Computed values

| crystal | symmetry | case | method | result |
|---|---|---|---|---|
| SbSe2 | R-3m | two-dimensional crystal, 1 layer | PBEsol+D3(BJ) | electronic DOS in a window of about ±0.2 eV centered on the Fermi energy 0.657 states/eV per atom |
| W3S4Te2 | Cm | - | rev-vdW-DF2 | electron band mass 0.52 m_e |
| Ga2AlAsS3 | Cm | - | r2SCAN | theoretical density 3.563 g/cm^3; mean nearest-neighbour (NN) spacing 2.268 Å; unit-cell parameter a 12.73 Å; unit-cell parameter b 3.785 Å; c lattice constant 6.616 Å; conventional unit cell angle β 99.33 deg |
| Tl2PbHfSe4 | C2/c | neutral Hf self-interstitial (Hf_i), 32-atom cell, from the pure elements | PBEsol | formation energy E_f 2.2 eV |
| RbY2TlS4 | P-6m2 | (11-20) face, 6.0 Å film | HISS | E_vac − E_VBM 4.8 eV |
| keatite (SiO2) | P43212 | Se substituting for O (site 1 of 3), 1 in 24 | HSE06 | unit-cell parameter a 7.497 Å; c lattice constant 9.182 Å; average distance from the dopant site to its 2 nearest neighbors 2.234 Å; change in average atomic volume 0.915 % |
| La8CuSn2 | P-1 | (010) face, 19.3 Å film | HSE03 | calculated band-gap energy 0.0 eV |
| hexagonal TiB2 | - | Pb-on-Ti substitution (PbTi), 1 in 8 | PBEsol | electronic DOS in a window of about ±0.4 eV centered on the Fermi energy 0.235 states/eV per atom |